According to HSE06 on r²SCAN geometries, a Zn atom (bonded to 4 O at 1.90 to 2.14 Å) in a-InGaZnO4 at a low density of 5.24 g/cm³ (pristine structure from quench run 7) (remark: such values missed their lab check; a learned potential made the glass) has a ⁶⁷Zn NQCC (C_Q) of -23.5 MHz.